Crystal & Case & Method & Remark & Quadrupole coupling C_Q of ¹⁷O [MHz] & Field-gradient asymmetry η \\
\hline
non-crystalline InGaZnO$_4$ & O atom (bonded to 3 Ga; 3.94 Å from the defect) at an O vacancy (charge +2; the missing O was bonded to 3 In and 1 Ga; nearest metals In at 2.2 Å, Ga at 2.2 Å, In at 2.4 Å, In at 2.9 Å and Zn at 3.5 Å) & r²SCAN & such values missed their lab check; a learned potential made the glass & 6.79 & 0.25 \\